1. TiMnCo2Pt2Al2 [P-4m2]: r²SCAN sizes of spin moments (with spin-orbit coupling, Mn) 3.76 μB, sizes of spin moments (with spin-orbit coupling, Co) 1.58 μB, sizes of spin moments (with spin-orbit coupling, Pt) 0.22 μB, net spin moment (with spin-orbit coupling) 6.99 μB per formula unit